- ordered Ta<sub>0.75</sub>Nb<sub>0.25</sub>Se<sub>2</sub> [P-6m2, #187], neutral Ta vacancy defect (Vac<sub>Ta</sub>) (site 2 of 2), 36-atom cell: PBE+D3(BJ) density of states within about 0.4 eV of the Fermi level 0.551 states/eV per atom
- LiMg<sub>7</sub>(11-20) surface [P-6m2, #187], 4.8 Å film: DFT (PBEsol) (remark: doubtful) density of states within about 0.2 eV of the Fermi level 0.581 states/eV per atom
- HfPtBi [I4mm, #107]: r2SCAN meta-GGA density of states within about 0.4 eV of the Fermi level 0.445 states/eV per atom
- tellurium-I, neutral vacancy (Vac<sub>Te</sub>), 27-atom cell, from the pure elements: PET-MAD-S 1.6 (machine-learned potential) formation energy 0.92 eV; vs experiment: Te (P3121): vacancy formation energy = 0.8 eV (single crystal, approximate, from quenched-in acceptor concentration attributed to vacancies, quenching)
- ordered Cd<sub>0.5</sub>Zn<sub>0.5</sub>Te(11-20) surface [R3m, #160], 8.9 Å film: DFT-LDA electron affinity 3.89 eV
- CoMnP<sub>2</sub>(010) surface [Pmn2<sub>1</sub>, #31], 15.3 Å film: DFT (PBEsol) (remark: doubtful) work function 4.93 eV
- ordered Ga<sub>0.5</sub>Al<sub>0.5</sub>N, (11-20) thin film, about 8 Å thick: r2SCAN meta-GGA ionization energy 5.93 eV
- double perovskite BYNO(110) surface, 6.0 Å film: r2SCAN meta-GGA ionization energy 5.19 eV
- GaAlNAs(11-20) surface [R3m, #160], 7.1 Å film: r²SCAN+rVV10 ionization energy 5.09 eV
- cubic platinum dibismuthide: optB88-vdW (remark: doubtful: it includes the strain energy of another functional's geometry) formation energy -0.22 eV per atom
- CrB-type nickel monoboride(100) surface, 8.7 Å film: BLYP density of states within about 0.2 eV of the Fermi level 0.396 states/eV per atom
- Y<sub>2</sub>Sc<sub>3</sub>N<sub>5</sub> [R-3m, #166], neutral N vacancy defect (Vac<sub>N</sub>) (site 2 of 3), 30-atom cell: revPBE computed widest gap near the Fermi level 0.512 eV, computed gap between filled and empty levels 0.000 eV
- Cd<sub>6</sub>S<sub>3</sub>TeSe<sub>2</sub> [P31m, #157]: r2SCAN meta-GGA electron effective mass 0.12 electron masses
- Ga2PAs [C2], Ge substituting for P (site 3 of 3), 1 in 9: DFT (PBE) (remark: doubtful) substitution energy 1.36 eV
- ordered MoS<sub>1.25</sub>Se<sub>0.75</sub> [P3m1, #156], neutral Se vacancy defect (Vac<sub>Se</sub>) (site 1 of 3), 36-atom cell: PBE+D3(BJ) mean outward shift of the defect site's first shell of neighbours -0.031 Å, largest shift of a host atom 0.032 Å
- VGaC2 (11-20) [P63mc, #186], 4.9 Å film: PET-MAD-S 1.6 (machine-learned potential) surface energy 1.95 J/m²
- ordered W<sub>0.5</sub>Mo<sub>0.5</sub>S<sub>0.5</sub>Se<sub>1.5</sub> [Pmn2<sub>1</sub>, #31], free-standing 2D crystal, 1 layer: DFT-LDA computed band gap 1.53 eV
- ordered NbWS<sub>2.5</sub>TeSe<sub>0.5</sub> [Pm, #6]: PBE+D3(BJ) formation energy -0.79 eV per atom
- indium monosulfide [C2/m, #12], free-standing 2D crystal, 3 layers: PBEsol+D3(BJ) electron affinity 4.06 eV
- Mg<sub>10</sub>InAs [Amm2, #38]: DFT (PBE) density of states within about 0.4 eV of the Fermi level 0.352 states/eV per atom
- NiPt(10-10) surface [R-3m, #166], 4.6 Å film: DFT-LDA density of states within about 0.2 eV of the Fermi level 1.929 states/eV per atom, spin polarisation near the Fermi level -45.03 %, largest spin moment on one atom 0.804 μB
- lanthanum copper oxytelluride [P4/nmm, #129], neutral O vacancy defect (Vac<sub>O</sub>), 32-atom cell, from the pure elements: SevenNet-0 (machine-learned potential) formation energy 5.46 eV
- TiSiC2 [P3m1]: DFT-LDA computed widest gap near the Fermi level 1.056 eV, computed gap between filled and empty levels 1.056 eV
- MgCd2C3N6 [C2/m], (010) surface, 10.3 Å film: r2SCAN meta-GGA electron affinity 2.47 eV
- Cd2Zn2SeS3 [Fmm2]: PET-OMat-S+D3(BJ) (machine-learned potential) volume 23.0 Å³ per atom
- ordered Hf<sub>0.5</sub>Zr<sub>0.25</sub>Ti<sub>0.25</sub>O<sub>2</sub> [Pmm2, #25], substitutional N on the O site (N<sub>O</sub>) (site 6 of 8), 12.5% N: DFT (PBE) net spin moment of the cell 1 μB
- HfTaC<sub>2</sub> [R-3m, #166], substitutional Cl on the C site (Cl<sub>C</sub>), 1 in 14: DFT (PBEsol) (remark: doubtful: it includes the strain energy of another functional's geometry) substitution energy 1.99 eV
- TiNbRuAl<sub>2</sub>(110) surface [I4mm, #107], 6.5 Å film: DFT (PBEsol) density of states within about 0.2 eV of the Fermi level 0.626 states/eV per atom
- ecandrewsite (zinc metatitanate), (0001)-oriented surface, 18.4 Å film: DFT-LDA electron affinity 3.52 eV
- Nb<sub>3</sub>Au [Fm-3m, #225]: r2SCAN meta-GGA (remark: doubtful: it includes the strain energy of another functional's geometry) energy of mixing from Nb and Au in the Im-3m structure 47.61 meV/atom
- Si<sub>2</sub>CGe [Cm, #8], neutral Ge vacancy defect (Vac<sub>Ge</sub>) (site 2 of 3), 36-atom cell: DFT (PBEsol) density of states within about 0.4 eV of the Fermi level 0.173 states/eV per atom
- trigonal S3 Se1 V1 W1 [P3m1, #156]: DFT (PBE) density of states within about 0.4 eV of the Fermi level 0.256 states/eV per atom, spin polarisation near the Fermi level -16.31 %, largest spin moment on one atom 0.938 μB